First-principles data

Crystal; Space group; observed; Method; Remark; Result
Tl2LaCeS4; P2/m; -; r2SCAN+rVV10; -; m_e* 5.20 m0
Zn3PtIr2Y2La; Amm2; -; r2SCAN; -; "elastic modulus c11 149 GPa; elastic modulus c12 91.6 GPa; elastic modulus c13 101 GPa; elastic modulus c22 151 GPa; elastic modulus c23 77.3 GPa; elastic modulus c33 150 GPa"
La2MnAgC; P4/mmm; -; r2SCAN; -; formation enthalpy -0.2 eV per atom
GaRbSi3O8; P-1; -; r2SCAN; -; "elastic modulus c44 30.9 GPa; elastic modulus c55 15.3 GPa; elastic modulus c66 22.5 GPa; elastic modulus c14 1.4 GPa; elastic modulus c15 1.5 GPa; elastic modulus c16 -7.2 GPa"
RhKRb2F6; I4/m; -; r2SCAN; -; "F 2p PDOS per atom integrated over occupied states 5.7; DOS-weighted average of E − E_VBM over occupied F 2p states -4.01 eV"
CaCu2P4O14; P-1; -; r2SCAN shifted to the HSE06 gap; -; "calculated absorption onset relative to the band gap 0.07 eV; direct absorption onset at α = 10 μm⁻¹ 2.34 eV; absorption coefficient at 589 nm from direct transitions 0.00 per μm; theoretical maximum power conversion efficiency of a 0.5 μm thick solar cell from direct absorption 16.9 %"
Rh7La4P6; Im-3m; -; r2SCAN; -; "λ_dip (reflectance) 450 nm; minimum reflectance of the dip 35 %"
TlBa2PrCu2O7; P4/mmm; -; r2SCAN; "4f levels left out; 4f moments left out"; "band gap pressure coefficient 1.8 meV/GPa; calculated volume deformation potential of the band gap a_V -0.19 eV; calculated derivative of the smallest direct gap with respect to ln V -2.84 eV; volume scaling exponent of the magnetic moment 0.09; B 111 GPa"
ZnIrLa2; Amm2; -; r2SCAN; -; "elastic modulus c44 14.9 GPa; elastic modulus c55 2.1 GPa; elastic modulus c66 19.9 GPa"
PaK2TeO6; P4mm; -; r2SCAN; -; "Te 5s PDOS per atom integrated over occupied states 1.2; DOS-weighted average of E − E_F over occupied Te 5s states -9.42 eV; Te 5p PDOS per atom integrated over occupied states 1.5; DOS-weighted average of E − E_F over occupied Te 5p states -6.44 eV; O 2p PDOS per atom integrated over occupied states 4.8; DOS-weighted average of E − E_F over occupied O 2p states -3.73 eV"
La4Ni3Zn; Pmm2; -; r2SCAN; -; "R(450 nm) 57 %; R(550 nm) 56 %; R(633 nm) 56 %; R(650 nm) 57 %"
RuMnAs; P-62m; -; r2SCAN; -; "Bader volume averaged over Mn sites 11.1 Å^3; Bader volume averaged over Ru sites 16.6 Å^3; Bader volume averaged over As sites 16.6 Å^3"
VBO4; I-4; -; r2SCAN; -; "convex hull distance ΔE_hull 17 meV atom⁻¹; cohesion energy 6.19 eV per atom; ρ 2.48 g cm⁻³"
Cu10MgO26P6; P-1; -; r2SCAN; -; "m_h* at 16° from [1−10] 23 m0; hole effective mass m_h* at 22° from the (100) normal 32 m0"
LaMg2Ni9; R-3m; -; r2SCAN; -; "R(450 nm) 58 %; R(550 nm) 63 %; R(633 nm) 63 %; R(650 nm) 63 %"
CH5ClNO3PZn; P2_1/c; -; r2SCAN + SOC; -; "valence-band spin-splitting energy 0.00 meV; k-linear spin-splitting coefficient of the valence band 0.00 eV Å; spin splitting of the conduction band 0.00 meV; conduction band spin splitting parameter α_c 0.00 eV Å"
C10H8N8Pt; C2/c; -; r2SCAN+rVV10; -; formation enthalpy 0.1 eV per atom
Al2Ga4Y3; C2/m; -; r2SCAN; -; "Bader volume averaged over Y sites 17.1 Å^3; Bader volume averaged over Ga sites 27.4 Å^3; Bader volume averaged over Al sites 15.0 Å^3"
RhNi5Mg6; Cmmm; -; r2SCAN; -; "Mg–Ni nearest-neighbor distance 2.60 Å; Mg–Rh nearest-neighbor distance 2.63 Å"
Cs5IBr4; Immm; -; r2SCAN+rVV10; -; formation enthalpy -2.0 eV per atom
Rb2CsOCl; Amm2; -; r2SCAN+rVV10; -; "electron effective mass along [010] 0.41 m0; effective electron mass in the c direction 0.44 m0; electron effective mass along [100] 0.44 m0"
Ta6Mo3Fe; P21/m; -; r2SCAN; -; formation enthalpy -0.1 eV per atom
Mn2WTi3; P4/mmm; -; r2SCAN; -; "electric field gradient V_zz at W 12.0 ×10²¹ V/m²; asymmetry parameter of the electric field gradient at W 0.00; electric field gradient V_zz at Mn -1.21 ×10²¹ V/m²; asymmetry parameter of the electric field gradient at Mn 0.00; unsigned quadrupole coupling constant (QCC) of Mn 9.66 MHz; highest-frequency Mn NQR line 2.90 MHz"
Ru2TbP2; I4/mmm; -; r2SCAN; -; "unscreened plasma energy of the conduction electrons 4.37 eV; minimum unscreened ħω_p over polarizations 3.76 eV; solar energy absorption of an opaque layer 48 %; daylight transmittance of a 10 nm film 32 %; absorptive part ε_2 of the interband dielectric function averaged from 800 to 2500 nm 22"
AlGa5In; P4/mmm; -; r2SCAN; -; "Bader volume averaged over In sites 25.4 Å^3; Bader volume averaged over Ga sites 19.6 Å^3; Bader volume averaged over Al sites 13.2 Å^3"
Pd2Mg; C2/m; -; r2SCAN; -; "elastic modulus c44 59.3 GPa; elastic modulus c55 34.8 GPa; elastic modulus c66 71.7 GPa; elastic modulus c15 33.2 GPa; elastic modulus c25 -11.0 GPa; elastic modulus c35 -18.4 GPa"
C14H13NO3S; P-1; -; r2SCAN+rVV10; -; calculated E_g 3.5 eV
Sn3Zr10Sb3; P-62m; -; r2SCAN; -; Fermi-level density of states 0.61 per eV per atom
Cs2TiGe3O9; P63/m; -; r2SCAN + SOC; -; "valence-band spin-splitting energy 0.00 meV; k-linear spin-splitting coefficient of the valence band 0.00 eV Å; spin splitting of the conduction band 0.00 meV; conduction band spin splitting parameter α_c 0.00 eV Å"
Ga6V5Hf; Cmmm; -; r2SCAN; -; size of the spin moment per hafnium atom with spin-orbit interaction included 0.30 μB
indium antimonide; P4_2/mnm; InSb (cubic, F-43m): formation enthalpy = -0.158 eV/atom (298 K); r2SCAN+rVV10; -; formation enthalpy -0.1 eV per atom
Ca2SbSe; C2/m; -; r2SCAN+rVV10; -; "Ca 3d PDOS at E_F (states/eV/Ca atom) 0.12; Sb 5s PDOS at E_F (states/eV/Sb atom) 0.006; Sb 5p PDOS at E_F (states/eV/Sb atom) 0.87; Se 4p PDOS at E_F (states/eV/Se atom) 0.009"